First-principles data

Within HSE, In5Te2Se2S(11-20) surface (space group R3m) (slab thickness = 6.2 Å) (remark: doubtful: it includes the strain energy of another functional's geometry) is found to have a surface energy of 0.19 J/m2.
The (11-20) surface of YTlSeTe (space group P-6m2) (6.3 Å film) was studied in mBEEF, where its electron affinity equals 2.97 eV.
A neutral O vacancy in CsRb2IrO4 (space group I-4m2) (32-atom cell) was studied in HISS, where its computed gap between filled and empty levels equals 0.716 eV and its largest spin moment on one atom equals 1.487 μB.
Within HSE12, InAgTi(100) surface (space group C2/m) (slab thickness = 21.4 Å) (remark: doubtful) is found to have a work function of 4.07 eV.
Pt2FeTi(100) surface (space group I4/mmm) (slab thickness = 3.8 Å) was studied in GGA-PBEsol (remark: doubtful), where its net magnetic moment equals 0.55 μB/atom.
Within SevenNet-l3i5 (machine-learned potential), W12AlNb2 (space group I4/m) is found to have a formation energy of -0.04 eV/atom.
Al3Pd2RhHf3(10-10) surface (space group P-62m) (slab thickness = 6.2 Å) was studied in r²SCAN, where its work function equals 3.77 eV.
Within PBEsol+DMFT, the (10-10) surface of FeGa2Al6 (space group P-62m) (18.2 Å film) is found to have a largest lasting moment of a d shell in the paramagnet of 0.460 μB, a largest instantaneous moment of a d shell of 1.655 μB and a mass enhancement of the quasiparticles of 1.491.